Calculated properties

According to DFT-PBEsol, Ti6CoCu (P-6m2) has a magnetic moment of 0.00 μB/atom.
At the DFT-r2SCAN level, CrTiCN (P4/mmm) (remark: not the ground state) shows a magnetic moment of 0.70 μB/atom.
According to PBE+U, CoVRhO4 (Imma) has a magnetic moment of 0.00 μB/atom.
At the DFT-PBE level, rock-salt ErSb (-1% biaxial strain in the (111) plane) shows a magnetic moment of 1.33 μB/atom.